Computed values

ordered Cd0.5Zn0.5Te in No. 160 (biaxially strained by +1% in the (0001) plane) was studied in PBE, where its out-of-plane strain ε⊥ for the (0001) orientation equals -0.634 %.
Within PBE, 4H-silicon carbide (biaxially strained by +3% in the (0001) plane) is found to have an out-of-plane strain ε⊥ for the (0001) orientation of -0.525 %.
Within r2SCAN, InAlPSb in R3m (-1% biaxial strain in the (0001) plane) is found to have an out-of-plane strain ε⊥ for the (0001) orientation of 0.536 %.
Within PBEsol, CrNbCSi in No. 160 (biaxially strained by -2% in the (0001) plane) is found to have an out-of-plane strain ε⊥ for the (0001) orientation of 1.722 %.
Within PBEsol, LiMgPt4 in No. 174 (biaxially strained by +1.2% in the (0001) plane) is found to have an out-of-plane strain ε⊥ for the (0001) orientation of -0.886 %.
InGa3Al2N6 in No. 156 (biaxially strained by -2.4% in the (0001) plane) was studied in PBE, where its out-of-plane strain ε⊥ for the (0001) orientation equals 1.202 %.
ordered Ge1.5Si1.5N4 in No. 146 (biaxially strained by -2.4% in the (0001) plane) was studied in PBEsol, where its out-of-plane strain ε⊥ for the (0001) orientation equals 1.307 %.
ordered ZnSe0.5Te0.5 in No. 160 (biaxially strained by +1.2% in the (0001) plane) was studied in PBEsol (remark: doubtful), where its out-of-plane strain ε⊥ for the (0001) orientation equals -0.780 %.
YAlSe3 in R32 (-3% biaxial strain in the (0001) plane) was studied in PBEsol, where its out-of-plane strain ε⊥ for the (0001) orientation equals 3.153 %.
Within PBEsol, Bi2FeAlO6 in No. 146 (biaxially strained by -1% in the (0001) plane) (remark: not the ground state) is found to have an out-of-plane strain ε⊥ for the (0001) orientation of 0.697 %.
Within PBEsol, CaPd5 in No. 191 (biaxially strained by -0.8% in the (0001) plane) is found to have an out-of-plane strain ε⊥ for the (0001) orientation of 0.586 %.
Sn2Si3C4Ge in No. 156 (biaxially strained by -1.5% in the (0001) plane) was studied in rev-vdW-DF2, where its out-of-plane strain ε⊥ for the (0001) orientation equals 0.233 %.
Within rev-vdW-DF2, magnesium metastannate in No. 160 (biaxially strained by +2% in the (0001) plane) is found to have an out-of-plane strain ε⊥ for the (0001) orientation of -2.583 %.
Within r2SCAN, AuAg3In in No. 160 (biaxially strained by -0.75% in the (0001) plane) is found to have an out-of-plane strain ε⊥ for the (0001) orientation of 0.891 %.
Within PBE+D3(BJ), HfSSe in No. 156 (biaxially strained by +1.5% in the (0001) plane) is found to have an out-of-plane strain ε⊥ for the (0001) orientation of -0.626 %.
Within PBEsol, FePtNi in No. 156 (biaxially strained by +3% in the (0001) plane) is found to have an out-of-plane strain ε⊥ for the (0001) orientation of -2.105 %.
Within PBEsol, ordered Sn0.25Si0.75C in No. 156 (biaxially strained by +2% in the (0001) plane) is found to have an out-of-plane strain ε⊥ for the (0001) orientation of -0.508 %.
Within PBE+D3(BJ), rhombohedral bismuth selenide in No. 166 (biaxially strained by +2% in the (0001) plane) is found to have an out-of-plane strain ε⊥ for the (0001) orientation of -2.256 %.
Within PBE+D3(BJ), TiMoSe2Te2 in No. 187 (biaxially strained by +0.8% in the (0001) plane) is found to have an out-of-plane strain ε⊥ for the (0001) orientation of -0.384 %.
Within PBE, yttrium orthoaluminate in No. 167 (biaxially strained by +1% in the (0001) plane) is found to have an out-of-plane strain ε⊥ for the (0001) orientation of -0.464 %.
Within PBEsol, CoAgCu in No. 156 (biaxially strained by -4.5% in the (0001) plane) (remark: doubtful) is found to have an out-of-plane strain ε⊥ for the (0001) orientation of 3.336 %.
Si6GeSn5 in No. 156 (biaxially strained by -2% in the (0001) plane) was studied in PBE, where its out-of-plane strain ε⊥ for the (0001) orientation equals 0.707 %.
YBiCr2O6 in No. 146 (biaxially strained by +2.4% in the (0001) plane) was studied in PBE, where its out-of-plane strain ε⊥ for the (0001) orientation equals -3.097 %.
YLuO3 in No. 156 (biaxially strained by +2.4% in the (0001) plane) was studied in PBE, where its out-of-plane strain ε⊥ for the (0001) orientation equals -2.559 %.
HgGaSn2O6 in No. 146 (biaxially strained by +2% in the (0001) plane) was studied in PBEsol, where its out-of-plane strain ε⊥ for the (0001) orientation equals -2.105 %.
Within r2SCAN, Hf7CN6 in No. 166 (biaxially strained by -1% in the (0001) plane) is found to have an out-of-plane strain ε⊥ for the (0001) orientation of 0.810 %.
Ga2Al2AsSb3 in No. 160 (biaxially strained by -0.5% in the (0001) plane) was studied in PBEsol, where its out-of-plane strain ε⊥ for the (0001) orientation equals 0.274 %.
Within rev-vdW-DF2, MoCrS2Se2 in No. 156 (biaxially strained by +1.2% in the (0001) plane) is found to have an out-of-plane strain ε⊥ for the (0001) orientation of -1.335 %.
Within rev-vdW-DF2, WMoSeTe2S in No. 156 (biaxially strained by +1.5% in the (0001) plane) is found to have an out-of-plane strain ε⊥ for the (0001) orientation of -0.674 %.
Within PBEsol, ordered NiGe0.25Si0.75 in No. 146 (biaxially strained by +0.5% in the (0001) plane) is found to have an out-of-plane strain ε⊥ for the (0001) orientation of -0.541 %.
In2AlN3 in No. 156 (biaxially strained by +1% in the (0001) plane) was studied in PBE, where its out-of-plane strain ε⊥ for the (0001) orientation equals -0.627 %.
Within PBEsol, MgNiTi2O6 in No. 146 (biaxially strained by -1% in the (0001) plane) is found to have an out-of-plane strain ε⊥ for the (0001) orientation of 0.837 %.